Calculated properties

cubic BaPtAs
functional: PBEsol
average DOS within approximately ±0.4 eV of the Fermi level: 0.424 states/eV per atom

VSiC₂ in P3m1, trigonal, lattice parameters set to NbSiC₂ values
functional: optB86b-vdW
average DOS within approximately ±0.4 eV of the Fermi level: 0.439 states/eV per atom

PbSiGe2 in Ima2, Ima2 order
functional: PBE
average DOS within approximately ±0.4 eV of the Fermi level: 0.138 states/eV per atom

CoNi3Si8 in Pmmm, -2% biaxial strain in the (001) plane
functional: PBEsol
average DOS within approximately ±0.4 eV of the Fermi level: 0.203 states/eV per atom

molybdenum tungsten nitride (MoWN₂) in P3m1, trigonal
functional: r2SCAN
average DOS within approximately ±0.4 eV of the Fermi level: 0.440 states/eV per atom

TiZn₂ intermetallic in Fd3̄m, cubic, Fd-3m input geometry
functional: LDA
average DOS within approximately ±0.4 eV of the Fermi level: 0.843 states/eV per atom
spin polarization near E_F: -14.66 %
highest spin moment of any atom: 0.909 μ_B

W₄GeSi₇ in Pm, monoclinic, ε_biax = +1.6% in the (001) plane, all other strains zero
functional: PBE
average DOS within approximately ±0.4 eV of the Fermi level: 0.170 states/eV per atom
total energy per atom referenced to zero strain: 11.58 meV atom⁻¹
average in-plane stress (σ_xx + σ_yy)/2 (tensile > 0): 8.134 GPa

Co2Pd3Si10 in I4/mmm
functional: r2SCAN
average DOS within approximately ±0.4 eV of the Fermi level: 0.243 states/eV per atom

tungsten titanium molybdenum telluride (WTiMo₂Te₈) in Pmm2, orthorhombic, uniaxially strained by +1.5% along [100], zero transverse strain
functional: rev-vdW-DF2
average DOS within approximately ±0.4 eV of the Fermi level: 0.439 states/eV per atom
total energy per atom referenced to zero strain: 1.843 meV atom⁻¹
applied uniaxial stress (σ > 0 for tension): 1.633 GPa

WV₃SeTe₇ in Pm, monoclinic, (001) biaxial strain, ε = -0.5%
functional: r2SCAN+rVV10
average DOS within approximately ±0.4 eV of the Fermi level: 0.609 states/eV per atom
total energy per atom referenced to zero strain: 0.520 meV atom⁻¹
average in-plane stress (σ_xx + σ_yy)/2 (tensile > 0): -0.701 GPa

zirconium tantalum carbide (ZrTa₅C₆) in P2/m, monoclinic, ε_biax = -3% in the (001) plane, all other strains zero
functional: WC
average DOS within approximately ±0.4 eV of the Fermi level: 0.298 states/eV per atom

W3ZrS6Se2 in Imm2
functional: PBE+D3(BJ)
average DOS within approximately ±0.4 eV of the Fermi level: 0.306 states/eV per atom

pyrite-type PtSb₂ in Pa3̄, cubic, ε_biax = +3% in the (001) plane, all other strains zero
functional: PBE
average DOS within approximately ±0.4 eV of the Fermi level: 0.266 states/eV per atom
total energy per atom referenced to zero strain: 30.96 meV atom⁻¹
average in-plane stress (σ_xx + σ_yy)/2 (tensile > 0): 6.480 GPa

hafnium zirconium niobium oxide (HfZrNb₂O₈) in Pmm2, orthorhombic, (001) biaxial strain, ε = -1%
functional: r2SCAN
remark: doubtful: the average over energy may be far from the value at the Fermi level itself, and can even change the other way
average DOS within approximately ±0.4 eV of the Fermi level: 0.464 states/eV per atom

ScB₃P₄ in Amm2, orthorhombic
functional: r2SCAN
average DOS within approximately ±0.4 eV of the Fermi level: 0.195 states/eV per atom

RhTa3O8 in P2/m
functional: PBE
remark: doubtful: the average over energy may be far from the value at the Fermi level itself, and can even change the other way
average DOS within approximately ±0.4 eV of the Fermi level: 0.363 states/eV per atom